Calculations on a P dopant on a Te site (8-fold site) in orthorhombic Co2Y7Te2 in Imm2 (substituted fraction x = 1/6) with r2SCAN+rVV10+SOC (remark: doubtful: it includes the strain energy of another functional's geometry) yield a substitution energy of 0.12 eV. Calculations on a Pb dopant on a Si site in tetragonal Nb3Si2 in P4/mbm (substituted fraction x = 1/12) with HSE yield a substitution energy of 3.62 eV. Calculations on a Pb dopant on a Sb site in half-Heusler RuZrSb (substituted fraction x = 1/8) with HSE yield a substitution energy of 1.66 eV. With MACE-MPA-0 (machine-learned potential), we obtain for a P dopant on a Ge site (site 2 of 7) in triclinic Sn2Si5Ge7 in P1 (substituted fraction x = 1/14) a substitution energy of -0.37 eV. Calculations on a N dopant on an O site in tetragonal IrCs3O4 in I4/mmm (substituted fraction x = 1/16) with GGA-PBEsol (remark: doubtful) yield a substitution energy of 3.01 eV. With HSE, we obtain for Au substituting for Si (4-fold site) in Pt2Si3 in P63/mmc (1 in 18) (remark: doubtful: it includes the strain energy of another functional's geometry) a substitution energy of 1.09 eV. With GGA-PBEsol, we obtain for a Si dopant on a Ga site (site 1 of 3) in rhombohedral GaFe in R-3m (substituted fraction x = 1/13) a substitution energy of -1.09 eV. With r²SCAN, we obtain for Ge substituting for Sb in Au7AgIn2Sb2 in C2/m (1 in 4) a substitution energy of 0.45 eV. Calculations on Cu substituting for Ag in Ti2Ag in I4/mmm (1 in 9) with HSE yield a substitution energy of -0.01 eV. Calculations on a Pb dopant on a Mg site in tetragonal MgSrBa2 in P4/mmm (substituted fraction x = 1/8) with GGA-PBEsol yield a substitution energy of -1.28 eV. With GGA-PBEsol, we obtain for a Bi dopant on a Te site in cubic K3TeH in Pm-3m (substituted fraction x = 1/8) a substitution energy of 2.56 eV. With MS-PBEl, we obtain for a Zr dopant on a Hf site (site 2 of 4) in tetragonal ordered Hf4.5Ti0.5In in P4/mmm (substituted fraction x = 1/18) a substitution energy of -0.11 eV. With r2SCAN+SOC, we obtain for a Hf dopant on a La site in rhombohedral CuLaO3 (substituted fraction x = 1/8) (remark: doubtful: it includes the strain energy of another functional's geometry) a substitution energy of 0.33 eV. With r²SCAN, we obtain for a Cd dopant on a Zn site in hexagonal ZnSc3N2 in P63/mmc (substituted fraction x = 1/8) a substitution energy of -0.11 eV. With r²SCAN, we obtain for F substituting for N in InN in F-43m (1 in 16) a substitution energy of -1.91 eV. With GGA-PBEsol, we obtain for a Hf dopant on a Cr site in α-Cr2Ti (substituted fraction x = 1/16) a substitution energy of 1.63 eV. Calculations on a Zn dopant on an Au site in rhombohedral Sn4AuNi2 in R-3m (substituted fraction x = 1/4) with SOGGA (remark: doubtful: it includes the strain energy of another functional's geometry) yield a substitution energy of 0.43 eV. With HSE, we obtain for a Bi dopant on a W site in orthorhombic ReMoW2S8 in Imm2 (substituted fraction x = 1/4) (remark: doubtful: it includes the strain energy of another functional's geometry) a substitution energy of 6.60 eV. With r2SCAN+D3(BJ)-ATM, we obtain for Ti substituting for Al (site 3 of 4) in Al4PAs3 in Pmn21 (1 in 16) (remark: doubtful: it includes the strain energy of another functional's geometry) a substitution energy of 0.82 eV. Calculations on Sb substituting for S (site 4 of 5) in Sn3PtS7Se in Cm (1 in 14) with DFT-LDA (remark: doubtful: it includes the strain energy of another functional's geometry) yield a substitution energy of 1.56 eV. With GGA-PBEsol, we obtain for N substituting for C (3-fold site) in ZnC4H4O4 in C2 (1 in 16) a substitution energy of 3.49 eV. With HSE, we obtain for Cd substituting for Pd in PdSe2 in Pa-3 (1 in 8) (remark: doubtful: it includes the strain energy of another functional's geometry) a substitution energy of -0.16 eV. Calculations on Se substituting for Te (next to 1 Cu and 2 Pd) in PdCuTe4 in P2/m (1 in 32) with vdW-DF3-opt2 (remark: doubtful: it includes the strain energy of another functional's geometry) yield a substitution energy of 0.17 eV. Calculations on a W dopant on a Pt site in hexagonal SnPt (substituted fraction x = 1/16) with r²SCAN (remark: doubtful) yield a substitution energy of 3.39 eV. With SOGGA, we obtain for a Zr dopant on a Pt site in L12 Pt3V (substituted fraction x = 1/24) (remark: doubtful: it includes the strain energy of another functional's geometry) a substitution energy of -0.52 eV. Calculations on a P dopant on a Te site (7-fold site) in orthorhombic Sc7Si2Te2 in Imm2 (substituted fraction x = 1/6) with r2SCAN+rVV10 yield a substitution energy of -0.34 eV. Calculations on a P dopant on a S site in trigonal Ge6SSeTe4 in P3m1 (substituted fraction x = 1/4) with HSE (remark: doubtful: it includes the strain energy of another functional's geometry) yield a substitution energy of 0.88 eV. With GGA-PBEsol, we obtain for a Zn dopant on a Sn site (site 3 of 3) in orthorhombic Sn4AlAg3Ca2 in C222 (substituted fraction x = 1/12) (remark: doubtful) a substitution energy of 0.42 eV. With vdW-DF2, we obtain for a Bi dopant on a Cd site in orthorhombic CdCa2AsSb in Cmc21 (substituted fraction x = 1/6) a substitution energy of 1.65 eV. Calculations on a Hg dopant on a Ga site (next to 2 Ca, 8 Ga and 2 Ir) in orthorhombic Ga4IrCa in Pmma (substituted fraction x = 1/16) with r2SCAN+SOC (remark: doubtful: it includes the strain energy of another functional's geometry) yield a substitution energy of 0.46 eV. Calculations on a Cd dopant on an Ag site in rhombohedral GaAg2Ba4 in R-3m (substituted fraction x = 1/8) with r2SCAN+SOC (remark: doubtful: it includes the strain energy of another functional's geometry) yield a substitution energy of -0.18 eV. Calculations on a Te dopant on a Se site (4-fold site) in trigonal TiCr4Se8 in P-3m1 (substituted fraction x = 1/16) with HSE yield a substitution energy of 0.63 eV.